First-principles data

Co1 Ni3 (R-3m), (11-20) face, 4.9 Å film
functional: hybrid DFT (HSE06)
calculated electronic band gap: 0.00 eV